* slab model of the orthorhombic Pca21 ZrO2 (010) surface (free-standing, 6 cation layers), polar axis ∥ c, double-sided H2O adsorption at 4 per 27 Å² per face: r2SCAN+rVV10 (remark: not checked against measurements) mean bond length in cation layer 1 (counted from the surface, mean of both faces) 2.141 Å, mean bond length in cation layer 2 (counted from the surface, mean of both faces) 2.150 Å, mean bond length in cation layer 3 (counted from the surface, mean of both faces) 2.150 Å
* unsupported (100) thin film of fluorite-structured CeO2 (Fm-3m) with 6 cation layers, HCl coverage of 1 per 29 Å² on each side: r2SCAN+rVV10 (remark: not checked against measurements) mean bond length in cation layer 1 (counted from the surface, mean of both faces) 2.322 Å, mean bond length in cation layer 2 (counted from the surface, mean of both faces) 2.346 Å, mean bond length in cation layer 3 (counted from the surface, mean of both faces) 2.349 Å
* unsupported (001) slab of rutile TiO2 (space group P42/mnm) containing 10 cation layers, 2×2 cell, 2 × (O → 2 Cl) on each face, 84 Å² cell: r2SCAN+rVV10 (remark: not checked against measurements) mean bond length in cation layer 1 (counted from the surface, mean of both faces) 1.936 Å, mean bond length in cation layer 2 (counted from the surface, mean of both faces) 1.888 Å, mean bond length in cation layer 3 (counted from the surface, mean of both faces) 1.941 Å, mean bond length in cation layer 4 (counted from the surface, mean of both faces) 1.945 Å, mean bond length in cation layer 5 (counted from the surface, mean of both faces) 1.948 Å
* unsupported (100) slab of rutile SnO2 (space group P42/mnm) containing 6 cation layers, 2×1 cell, 2 × (O → 2 F) on each face, 30 Å² cell: r2SCAN+rVV10 (remark: not checked against measurements) mean bond length in cation layer 1 (counted from the surface, mean of both faces) 2.018 Å, mean bond length in cation layer 2 (counted from the surface, mean of both faces) 2.059 Å, mean bond length in cation layer 3 (counted from the surface, mean of both faces) 2.060 Å